CHGNet 0.3.0 (machine-learned potential) predicts that ordered Sn₀.₁Ge₀.₉ (Imm2) (+1.5% uniaxial strain along [100]) has an energy relative to the unstrained structure of 0.289 meV per atom and a uniaxial stress (+ tensile, − compressive) of 0.284 GPa. SevenNet-l3i5 (machine-learned potential) predicts that AgCuHgI₄ (P222) has a lowest zone-center optical phonon frequency (negative if imaginary) of 27.12 cm-1. PET-MAD-S 1.6 (machine-learned potential) gives hafnium carbide (P6₃/mmc) (started as wurtzite) an atomic volume of 14.9 Å³ per atom. DFT (PBEsol) gives Sr₂GaNbO₆ (P4/mmm) (+2.4% shear strain between [100] and [001]) an average nearest-neighbor distance of 2.091 angstrom, a minimum distance from O to its nearest neighbors of 1.943 angstrom and a longest O–neighbour distance in the first coordination sphere of 2.025 angstrom.